Calculated properties

La2MnIr3Si4 (P-4m2, no. 115); r²SCAN; a 4.207 Å; c 10.09 Å
UOs2Si2 (Fmmm, no. 69), Bi-for-Si substitution, 1 out of 16; GGA-PBEsol; a 5.835 Å; b-axis length 5.846 Å; c 9.643 Å; average distance from the dopant site to its 5 nearest neighbors 2.631 Å; change in average atomic volume 2.118 %
Rb4AuICl2 (P2/m), S substituting for Cl (site 2 of 2), 1 in 8; HSE; a 8.560 Å; b-axis length 4.938 Å; c 8.562 Å; average distance from the dopant site to its 6 nearest neighbors 3.471 Å; change in average atomic volume 0.541 %
BaLa2MnS5 (I4/mcm, no. 140), Lu-for-La substitution, 1 out of 8; GGA-PBEsol (remark: not the ground state); a 7.843 Å; c 13.47 Å; average distance from the dopant site to its 8 nearest neighbors 2.876 Å; change in average atomic volume -1.299 %
In2Au2Sn (P-3m1), Li substituting for Au, 1 in 12; r²SCAN; a 4.393 Å; c 7.085 Å; average distance from the dopant site to its 7 nearest neighbors 2.827 Å; change in average atomic volume -0.505 %
CoNi2 (P-3m1, no. 164); GGA-PBEsol; a 2.452 Å; c 6.021 Å; volumetric mass density 9.339 g/cc; mean NN distance 2.447 Å; smallest interatomic separation 2.447 Å
KCuF3 (Pm-3m), Li substituting for Cu, 1 in 7; r²SCAN; a 3.987 Å; average distance from the dopant site to its 6 nearest neighbors 2.066 Å; change in average atomic volume -0.915 %
copper, In substitutional, 1 out of 27; r²SCAN; a 3.614 Å; average distance from the dopant site to its 12 nearest neighbors 2.614 Å; change in average atomic volume 3.079 %
magnesium germanium arsenide (I-42d, no. 122), Se-for-Ge substitution, 1 out of 8; r²SCAN; a 5.971 Å; c 11.24 Å; average distance from the dopant site to its 4 nearest neighbors 2.632 Å; change in average atomic volume 1.561 %
ordered Cd0.6Zn0.4S0.4Se0.6 (R3m, no. 160), Te-for-S substitution (next to 3 Cd and 1 Zn), x_Te = 25%; r²SCAN; a 4.161 Å; c 51.76 Å; average distance from the dopant site to its 4 nearest neighbors 2.714 Å; change in average atomic volume 3.716 %
Ga4Al2P3As3 (Pm); r²SCAN; a 6.811 Å; b-axis length 3.937 Å; c 9.630 Å
CuBS2 (I-42d), Ni substituting for Cu, 1 in 8; r²SCAN; a 4.995 Å; c 8.984 Å; average distance from the dopant site to its 4 nearest neighbors 2.228 Å; change in average atomic volume -0.373 %
ordered LaPd2Sn1.5Ge0.5 (C222, no. 21), Mg-for-Sn substitution (4-fold site), 1 out of 9; r²SCAN (remark: doubtful: the k-mesh, or the interpolation on it, may be too coarse); a 6.417 Å; b-axis length 6.460 Å
ordered W0.5Mo0.5Ge0.5Si1.5 (P4mm, no. 99); r²SCAN; a 3.237 Å; c 7.913 Å
Co2Pt2Ni5 (C2/m, no. 12); r²SCAN; a 10.79 Å; b-axis length 3.629 Å; c 5.725 Å; volumetric mass density 12.53 g/cc; mean NN distance 2.479 Å; lattice parameter β (conventional cell) 108.6 degrees
Sn3Ge4Si5 (Pm, no. 6); r²SCAN; a 7.111 Å; b-axis length 4.101 Å; c 10.05 Å
WMo2SnS8 (P-6m2, no. 187), Br-for-S substitution (site 1 of 4), 1 out of 24; r²SCAN+D3(BJ); a 3.285 Å; c 24.61 Å; average distance from the dopant site to its 3 nearest neighbors 2.657 Å; change in average atomic volume 0.980 %
tungsten diphosphide (C2/m, no. 12), Ir-for-W substitution, 1 out of 12; r²SCAN; a 8.467 Å; b-axis length 3.220 Å; c 7.448 Å; average distance from the dopant site to its 11 nearest neighbors 2.750 Å; change in average atomic volume 0.378 %
RbAgZnSe2 (C2/m); r²SCAN; a 6.034 Å; b-axis length 13.98 Å; c 6.640 Å
ordered AgInSe1.5Te0.5 (C2, no. 5), P-for-Te substitution, 1 out of 4; r²SCAN; a 13.48 Å; b-axis length 6.163 Å; c 6.202 Å; average distance from the dopant site to its 4 nearest neighbors 2.467 Å; change in average atomic volume -2.290 %
Cu3TaSe2Te2 (Cmm2, no. 35), Ag-for-Cu substitution (site 2 of 2), 1 out of 12; r²SCAN; a 8.203 Å; b-axis length 8.443 Å; c 5.810 Å; average distance from the dopant site to its 6 nearest neighbors 2.811 Å; change in average atomic volume 1.947 %
Pd3Ni3GeSi2 (P-62m, no. 189); r²SCAN; a 6.122 Å; c 3.546 Å; volumetric mass density 9.004 g/cc; mean NN distance 2.375 Å; average distance from Pd to its 11 nearest neighbors 2.676 Å
BaCu2Si (P63/mmc); r²SCAN; a 4.169 Å; c 11.28 Å; volumetric mass density 5.719 g/cc; mean NN distance 2.604 Å; smallest interatomic separation 2.427 Å
YIn6GaN8 (P-42m); r²SCAN; a 4.965 Å; c 9.928 Å